First-principles data

PBEsol on HSE06 geometries predicts that gallium incorporated on the aluminum sublattice in α-aluminum oxide in No. 167 (charge +1, spin 1/2, about C1 symmetry, nucleus: Al with 6 O at 1.85 to 1.97 Å, 3.33 Å from the atom with the most spin) (remark: the sign means little, as η is near 1) has a quadrupole coupling eQVzz/h of ²⁷Al of 1.80 MHz.

DD-PBE0 on HSE06 geometries gives As on Al's site in wurtzite AlN in P63mc (charge +1, spin 1/2, about Cs symmetry, nucleus: Al with 4 N at 1.88 to 1.90 Å, 7.71 Å from the atom with the most spin, mean of 2 alike) (remark: this charge is never the stable one) a quadrupole coupling eQVzz/h of ²⁷Al of 1.76 MHz and a net spin on the atom (in its Voronoi cell) of 0.002 electrons.

PBEsol on HSE06 geometries predicts that the aluminum-gold pair ($\mathrm{Al_{Si}}$–$\mathrm{Au_{Si}}$) in diamond cubic silicon (charge +1, spin 1/2, about Cs symmetry, nucleus: Al with 3 Si at 2.42 to 2.44 Å and 1 Au at 2.56 Å, part of the defect, 3.98 Å from the atom with the most spin) has a quadrupole coupling eQVzz/h of ²⁷Al of 15.3 MHz and a net spin on the atom (in its Voronoi cell) of 0.019 electrons.

DD-PBE0 on HSE06 geometries predicts that aluminum incorporated on the titanium sublattice in rutile (titanium dioxide) (charge +1, spin 1, about Cs symmetry, nucleus: Al with 6 O at 1.87 to 1.95 Å, part of the defect, 1.95 Å from the atom with the most spin) (remark: the sign means little, as η is near 1) has a quadrupole coupling eQVzz/h of ²⁷Al of -1.56 MHz.